DFT results

Crystal & Case & Method & Remark & Desorption energy of the etch product [eV] \\
\hline
CoCl2(10-14) with a single extra CoCl2 formula unit & reaction Co(NMe2)* + Cl* → CoCl(NMe2)(g) at the added Co atom (originally bonded to 4 Cl), 1.49 nm² surface cell & r2SCAN+rVV10 & not checked against measurements & 2.07 \\